DFT results

According to an optimally tuned hybrid with spin-orbit coupling, Ba₃SrSc₂Ta₂O₁₂ (P4₂/mcm) has a calculated energy gap of 5.22 eV.